First-principles data

Calculations on HoNiAl$_2$ in #63 with r2SCAN yield a nearest-neighbour bond length d(Ni–Al) of 2.44 angstrom and a nearest-neighbour bond length d(Ho–Ni) of 2.80 angstrom.